First-principles data

optB88-vdW//r²SCAN+rVV10 run on amorphous SiO2 with 4.1 OH per nm², reaction O-H* + HfCp(NMe2)3 → O-Hf(C5H5)(NMe2)2* + HNMe2 (HfCp(NMe2)3 = (cyclopentadienyl)tris(dimethylamido)hafnium) at a full inhibitor layer of butanoic acid (bound by nPrCOOH + OH* → C4H7O2* + H2O; 3.4 per nm²), less one molecule per cell,, 1.45 nm² cell (remark: not checked against measurements; from a constrained structure, not a true saddle; one patch of a glass that a learned potential made; the slab has a lower form) finished: energy of the transition state with respect to the separated reactants = -1.79 eV, shift of the transition-state energy by the inhibitor, inhibited less uninhibited surface, each at its best site = 0.11 eV
r²SCAN ΔSCF run on InGaZnO4 in a low-density amorphous state at 4.75 g/cm³, O atom (neighbours Ga at 1.81 Å (which has 4 O), Ga at 1.89 Å (4 O), Zn at 2.04 Å (4 O)), melt-quench model no. 4, without defects (remark: not checked against measurements; a learned potential made the glass) finished: core-electron binding energy shift ΔCEBE of O 1s from the O mean in the defect-free film = -0.23 eV